Computed values

According to HSE, hexagonal ZnPbTi$_4$N$_2$ [P-6m2] ((0001) biaxial strain, ε = +0.8%) has a calculated band-gap energy of 0.0 eV.

At the HSE level, tetragonal AgAl$_2$S$_4$ [P-42m] (ε$_{biax}$ = +1.5% in the (001) plane, all other strains zero) shows a calculated band-gap energy of 0.0 eV.